DFT results

We ran RPBE on interstitial F in RuAl (Pm-3m) (remark: not checked against measurements) and found that its relative formation energy of F (most stable site = 0) under extreme Ru-rich conditions, at which a native defect forms at no energy cost is 0.92 eV, its relative formation energy of F (most stable site = 0) under extreme Al-rich conditions, at which a native defect forms at no energy cost is 1.96 eV and its formation energy above that of the most favorable F site, for chemical potentials at the middle of their allowed range is 1.44 eV.
We ran PBEsol on the fluorine interstitial (F_i) in MoSi2 (moly disilicide) (I4/mmm, tetragonal) (remark: not checked against measurements) and found that its relative formation energy of F (most stable site = 0) under extreme Mo-rich conditions, at which a native defect forms at no energy cost is 3.54 eV, its relative formation energy of F (most stable site = 0) under extreme Si-rich conditions, at which a native defect forms at no energy cost is 4.28 eV and its formation energy above that of the most favorable F site, for chemical potentials at the middle of their allowed range is 2.10 eV.
When off-center F on Al's site in CuAl (C2/m) (the 4i Al site whose nearest neighbor is Cu at 2.43 Å, cell with β = 125°) is calculated with r2SCAN (remark: not checked against measurements), the relative formation energy of F (most stable site = 0) under extreme Cu-rich conditions, at which a native defect forms at no energy cost is 0.72 eV, the relative formation energy of F (most stable site = 0) under extreme Al-rich conditions, at which a native defect forms at no energy cost is 1.63 eV and the formation energy above that of the most favorable F site, for chemical potentials at the middle of their allowed range is 1.18 eV.
We ran r2SCAN on off-center F on Al's site in Ru2Al3 (I4/mmm) (the 2a Al site) (remark: not checked against measurements) and found that its relative formation energy of F (most stable site = 0) under extreme Ru-rich conditions, at which a native defect forms at no energy cost is 1.92 eV, its relative formation energy of F (most stable site = 0) under extreme Al-rich conditions, at which a native defect forms at no energy cost is 5.38 eV and its formation energy above that of the most favorable F site, for chemical potentials at the middle of their allowed range is 3.60 eV.
We ran r2SCAN on substitutional fluorine on the silicon site (F_Si) in Ni2Si (dinickel silicide) (Pnma, orthorhombic) (remark: not checked against measurements) and found that its relative formation energy of F (most stable site = 0) under extreme Ni-rich conditions, at which a native defect forms at no energy cost is 0.00 eV, its relative formation energy of F (most stable site = 0) under extreme Si-rich conditions, at which a native defect forms at no energy cost is 2.52 eV and its formation energy above that of the most favorable F site, for chemical potentials at the middle of their allowed range is 0.84 eV.
We ran PBEsol on substitutional F (F_Al) in the off-centre configuration in Al3Zr (zirconium trialuminide) (I4/mmm, tetragonal) (4c sublattice of Al, Strukturbericht D0_23) (remark: not checked against measurements) and found that its relative formation energy of F (most stable site = 0) under extreme Al-rich conditions, at which a native defect forms at no energy cost is 2.42 eV, its relative formation energy of F (most stable site = 0) under extreme Zr-rich conditions, at which a native defect forms at no energy cost is 0.34 eV and its formation energy above that of the most favorable F site, for chemical potentials at the middle of their allowed range is 0.77 eV.
When substitutional F (F_Ni) in the off-centre configuration in NiAl (nickel monoaluminide) (Pm-3m, cubic) is calculated with r2SCAN (remark: not checked against measurements), the relative formation energy of F (most stable site = 0) under extreme Ni-rich conditions, at which a native defect forms at no energy cost is 0.00 eV, the relative formation energy of F (most stable site = 0) under extreme Al-rich conditions, at which a native defect forms at no energy cost is 0.00 eV and the formation energy above that of the most favorable F site, for chemical potentials at the middle of their allowed range is 0.00 eV.
We ran RPBE on fluorine displaced off-center from the vanadium lattice site in VSi2 (vanadium disilicide) (P6222, hexagonal) (remark: not checked against measurements) and found that its relative formation energy of F (most stable site = 0) under extreme V-rich conditions, at which a native defect forms at no energy cost is 2.23 eV, its relative formation energy of F (most stable site = 0) under extreme Si-rich conditions, at which a native defect forms at no energy cost is 0.00 eV and its formation energy above that of the most favorable F site, for chemical potentials at the middle of their allowed range is 0.00 eV.
When substitutional fluorine on the silicon site (F_Si) in WSi2 (tungsten silicide) (I4/mmm, tetragonal) is calculated with r2SCAN (remark: not checked against measurements), the relative formation energy of F (most stable site = 0) under extreme W-rich conditions, at which a native defect forms at no energy cost is 0.00 eV, the relative formation energy of F (most stable site = 0) under extreme Si-rich conditions, at which a native defect forms at no energy cost is 3.38 eV and the formation energy above that of the most favorable F site, for chemical potentials at the middle of their allowed range is 0.00 eV.
When off-center F on Si's site in TiSi (Pnma) is calculated with PBEsol (remark: not checked against measurements), the relative formation energy of F (most stable site = 0) under extreme Ti-rich conditions, at which a native defect forms at no energy cost is 0.00 eV, the relative formation energy of F (most stable site = 0) under extreme Si-rich conditions, at which a native defect forms at no energy cost is 1.29 eV and the formation energy above that of the most favorable F site, for chemical potentials at the middle of their allowed range is 0.00 eV.
When interstitial F in IrAl (Pm-3m) is calculated with PBEsol (remark: not checked against measurements; may not be converged with the cell's size), the relative formation energy of F (most stable site = 0) under extreme Ir-rich conditions, at which a native defect forms at no energy cost is 3.27 eV, the relative formation energy of F (most stable site = 0) under extreme Al-rich conditions, at which a native defect forms at no energy cost is 3.44 eV and the formation energy above that of the most favorable F site, for chemical potentials at the middle of their allowed range is 3.36 eV.
We ran r2SCAN on substitutional F (F_Al) in the off-centre configuration in Al3Nb (niobium trialuminide) (I4/mmm, tetragonal) (Al 4d site, D0_22 structure) (remark: not checked against measurements) and found that its relative formation energy of F (most stable site = 0) under extreme Al-rich conditions, at which a native defect forms at no energy cost is 3.89 eV, its relative formation energy of F (most stable site = 0) under extreme Nb-rich conditions, at which a native defect forms at no energy cost is 0.33 eV and its formation energy above that of the most favorable F site, for chemical potentials at the middle of their allowed range is 1.71 eV.